Calculated properties

Calculations on CdZnO2 (No. 115) (+1.5% [100] uniaxial strain, lateral dimensions fixed) with PBEsol yield a nearest-neighbor distance averaged over all atoms of 2.046 Å, a d_min(Cd–first shell) of 2.198 Å and a maximum first-shell Cd–neighbour separation r_max of 2.200 Å.
With PBEsol, we obtain for Pt2Ge (No. 194) (fixed Ni2Ge cell) a nearest-neighbor distance averaged over all atoms of 2.367 Å and an average distance from the Pt site to the atoms in its nearest-neighbour shell of 2.561 Å.
With PBE, we obtain for MnS (No. 194) (-3.6% [0001] uniaxial strain, lateral dimensions fixed) a nearest-neighbor distance averaged over all atoms of 2.496 Å, a d_min(Mn–first shell) of 2.496 Å and a maximum first-shell Mn–neighbour separation r_max of 2.496 Å.
Calculations on Mn2SeTe (No. 166) (shear strain of +1.2% between the [11-20] and [1-100] directions) with PBEsol yield a nearest-neighbor distance averaged over all atoms of 2.675 Å, a d_min(Se–first shell) of 2.623 Å and a maximum first-shell Se–neighbour separation r_max of 2.642 Å.